Computed values

r2SCAN gives the recoil ejection of F from the surface of Si(100)-(2×1), with one Cl on each dimer atom, then modified (Cl replaced by F: 5.1 per nm²) (kick along the outward normal to the F atom, which has 1 F-Si bond to the surface and lies 0.42 Å below the highest atom, 1.18 nm² cell at 0 K) a pre-recoil F–Si bond distance between the kicked species and the surface of 1.61 Å and a q(F) of the kicked atom (Bader partitioning, before recoil) of -0.85 e.